Zn4S3Te in R3m | DFT-PBEsol | calculated energy gap 0.19 eV
perite PbBiO2Cl | PET-MAD-S 1.6 (machine-learned potential) | mean phonon thermal conductivity κph at a temperature of 300 K 2.237 W/(m·K) | direction-averaged lattice contribution to the thermal conductivity at room temperature with every element isotopically pure 2.240 W/(m·K)
TiTeSe2S2 in P-1, +3.6% biaxial strain in the (100) plane | r2SCAN+D3(BJ) | ΔE vs. the undeformed cell 14.03 meV per atom | average in-plane stress (tensile positive) 2.430 GPa
Zn2Ge in Fm-3m | DFT-PBEsol | B0 73 GPa
In2Al3As5 in R3m | DFT-PBEsol | B0 65 GPa
HgZn4SSe4 in R3m, +1% biaxial strain in the (10-10) plane, other dimensions held | DFT-PBEsol | lowest zone-center optical phonon frequency (negative if imaginary) 23.38 cm⁻¹
InBP2 in R3m | PET-OMAD-S (machine-learned potential) (remark: without LO-TO splitting) | highest phonon wavenumber at q = 0 (without LO–TO splitting) 703 cm⁻¹
In7As2Sb5 in R3m, +1.5% uniaxial strain along [11-20] | DFT-HSE06 | volume 33.4 Å³/atom
ScZrZn4Ga2 in P-6m2 | mBEEF | near-Fermi-level density of states (DOS, window half-width ≈ 0.2 eV) 0.489 states/eV per atom
CsZn2BO3Cl2 in R32, -1.5% biaxial strain in the (0001) plane | evGW@r2SCAN | calculated energy gap 7.44 eV
Rb2MnSnS4 in I-42m | MACE-MPA-0 (machine-learned potential) | B0 23 GPa
BaHOI in P6_3mc | MACE-MPA-0 (machine-learned potential) | Hill-averaged shear modulus GH 5.62 GPa | E_VRH 15.67 GPa | C11 38.08 GPa | C12 22.81 GPa | C13 11.87 GPa | C33 50.83 GPa